| formula | case | theory | remark | atomic s spin population ρ_s in the PAW sphere [electrons] | p spin population ρ_p inside the atom's PAW sphere [electrons] |
|---|---|---|---|---|---|
| amorphous multicomponent oxide with In, Ga and Zn cations in a mole ratio of 1:1:4 | O atom (neighbours Ga at 1.92 Å (which has 4 O), Zn at 2.02 Å (4 O), Zn at 2.03 Å (3 O), Zn at 2.10 Å (5 O); 2.88 Å from the defect) at an O vacancy (charge +1; the missing O was bonded to 1 In and 3 Zn; nearest metals Zn at 1.7 Å, Zn at 1.9 Å, In at 2.1 Å, Zn at 2.5 Å and Ga at 3.6 Å) | HSE06 on r2SCAN geometries | a learned potential made the glass; it may ionize in a larger cell; this form is never the stable one in HSE06 | 0.007 | 0.038 |